compound	space group	case	theory	remark	result
OsSi	Pm-3m	free-standing 0.42 nm thick (111) film, 5 atomic layers, both faces Si-terminated, 300 K, current along [10-1]	PBEsol + non-self-consistent spin-orbit coupling on rescaled r²SCAN geometries	not checked against measurements	ballistic conductance per width 4.78 G₀/nm; ballistic conductance per cross-sectional area 0.874 ×10¹⁵ S/m²; ratio to the bulk's ballistic conductance per area 2.56; ratio to the bulk's conductivity (at the same constant relaxation time) 1.56
silicon (111) terminated atop every surface silicon atom by hydrogen, with 7.8 hydrogen per nm² exchanged for bromine	-	one impact of a neutral 25 eV Ar atom, incidence normal to the surface, impact site 0.1 Å from the uppermost Si atom, passing 0.10 Å from Br sitting 2.2 Å above the top and 0.10 Å from Si sitting at the top, target at 0 K, depths relative to the host's topmost atom, positive down	r²SCAN molecular dynamics	one trajectory, not a mean	gain in potential energy (at 48.1 fs) 3.76 eV; gain in potential energy (at 88.7 fs) 8.60 eV; gain in potential energy (at 465.4 fs) 9.31 eV
added oxygen atom in amorphous W₆₄B₂₀N₁₆	-	saddle point that sets the percolation threshold energy in one cell, nearby W at 1.97, 2.03 and 2.18 Å, not ZPE-corrected	r2SCAN	not checked against measurements; an unconverged hop may be higher; for H in metallic glasses such barriers are mostly above the measured ones; a learned potential made the glass	activation energy of permeation (per atom, from triplet O2 gas) -0.44 eV
halite-structured Al₀.₆₇Sc₀.₃₃N with a cation-site Si occupancy of 2.08% and an anion-site C occupancy of 2.08%	-	cell and ions relaxed to zero stress, single Al₃₁Sc₁₆SiCN₄₇ SQS cell	r²SCAN+rVV10	-	effective coordination number of Al 5.8; mean bond length of Al 2.067 Å; effective coordination number of Sc 5.9; mean bond length of Sc 2.163 Å; effective coordination number of Si 5.3; mean bond length of Si 1.969 Å
a-HfO₂ with 6.7 surface OH sites per nm²	-	band of the bend of OH bonded to Hf (one mode per cell) at the reacting site before the step O-H* + MoO2Cl2 → O-MoO2Cl* + HCl, slab model with a cell area of 1.2 nm²	rev-vdW-DF2	not checked against measurements; one small patch, and a learned potential made the glass	infrared intensity (per cell, field normal to the surface) 9.8 km/mol
amorphous 2:3:1 indium-gallium-zinc oxide	-	O atom (bonded to 2 In and 1 Ga at 1.86 to 2.09 Å), quenched sample no. 5, free of defects	LAK on r²SCAN geometries	such values missed their lab check; a learned potential made the glass	quadrupole coupling C_Q of ¹⁷O 5.38 MHz
Ge(111):H with one H on every atop site	-	band of the rock of CH3 bonded to N (mixed with the antisymmetric N-C stretch of CH3 bonded to N; the 3rd highest in wavenumber of 3 such; 6 modes per cell) at the reacting site after the step Ge-H* + Hf(NMe2)4 → Ge-Hf(NMe2)3* + HNMe2, slab model with a cell area of 1.2 nm²	PBEsol	not checked against measurements; the product may have lower forms	infrared intensity (per cell, field normal to the surface) 0.0 km/mol
alpha-Al₂O₃	-	nearest-neighbor C_Al–Hf_Al pair, charge +1, spin 1/2, about C3 symmetry, nucleus: Al with 6 O at 1.82 to 2.14 Å, 3.19 Å from the atom with the most spin, mean of 3 alike	DD-PBE0 on HSE06 geometries	this charge is never the stable one; the isotropic part lacks core polarization	isotropic ²⁷Al hyperfine coupling a 11.2 MHz; axial ²⁷Al hyperfine coupling b (A∥ = a + 2b) 1.33 MHz